According to DFT-r2SCAN, rhombohedral Zr7N (#148) (spin-orbit: if heavy) has an ω_log (r2SCAN, with any SOC correction) of 14.3 meV, a clean-limit London penetration depth (r2SCAN, with any spin-orbit correction) of 90 nm, a clean-limit coherence length (r2SCAN, with any SOC correction) of 27 nm, a superconducting gap variation across the Fermi surface (r2SCAN, SOC-corrected where applicable) of 29 % and a λ⟨ω²⟩ (r2SCAN, with any SOC correction) of 260 meV².
According to DFT-r2SCAN, ZrN (R-3m) (spin-orbit: if heavy) has an ω_log (r2SCAN, with any SOC correction) of 32.5 meV, a clean-limit London penetration depth (r2SCAN, with any spin-orbit correction) of 54 nm, a clean-limit coherence length (r2SCAN, with any SOC correction) of 68 nm, a superconducting gap variation across the Fermi surface (r2SCAN, SOC-corrected where applicable) of 39 % and a λ⟨ω²⟩ (r2SCAN, with any SOC correction) of 1049 meV².
According to DFT-r2SCAN, monoclinic Zr8Tc (#12) (spin-orbit: if heavy) has an ω_log (r2SCAN, with any SOC correction) of 13.5 meV, a clean-limit London penetration depth (r2SCAN, with any spin-orbit correction) of 76 nm, a superconducting coherence length in the clean limit of 74 nm, a superconducting gap variation across the Fermi surface (r2SCAN, SOC-corrected where applicable) of 39 % and a λ⟨ω²⟩ (r2SCAN, with any SOC correction) of 159 meV².
At the DFT-r2SCAN level, rhombohedral CoCuSi4 (#166) (spin-orbit: if heavy) shows an ω_log (r2SCAN, with any SOC correction) of 14.8 meV, a clean-limit London penetration depth (r2SCAN, with any spin-orbit correction) of 41 nm, a clean-limit coherence length (r2SCAN, with any SOC correction) of 1477 nm and a λ⟨ω²⟩ (r2SCAN, with any SOC correction) of 248 meV².